| Compound | Space group | System | Functional | Remark | Result |
|---|---|---|---|---|---|
| ZrTiSnS6 | P3m1 | +2% uniaxial strain along [11-20] | r2SCAN+D3(BJ) | - | V/N 21.9 Å^3/atom |
| SrAl2Te4 | I422 | - | DFT (r2SCAN) | - | average high-frequency dielectric constant 6.414; isotropically averaged refractive index n(λ → ∞) 2.533 |
| wurtzite beryllium sulphide | - | - | SevenNet-l3i5+D3(BJ) (machine-learned potential) | without LO-TO splitting | highest Γ-point phonon frequency 572 cm-1 |
| Nb2W5 | R-3m | - | DFT (r2SCAN) | - | V/N 16.4 Å^3/atom |
| Zn4In3HgAl4 | I4mm | - | DFT-PBEsol | - | θD from the mean sound velocity 233.4 K |
| LaIr2Ga2 | I4/mmm | - | hybrid DFT (HSE06) | - | density of states within about 0.2 eV of the Fermi energy 0.372 states/eV per atom |
| Rb2SnCl4Br2 | I4/mmm | - | r2SCAN+rVV10+SOC | - | calculated direct gap Eg,dir 2.303 eV |
| Bi2Te3-type In2Te3 | R-3m | +4.5% uniaxial strain along [11-20], other dimensions held | HSE06+D3(BJ) | - | density of states within about 0.2 eV of the Fermi energy 0.170 states/eV per atom; strain energy 15.45 meV per atom; σ_uniaxial (tensile > 0) 3.534 GPa |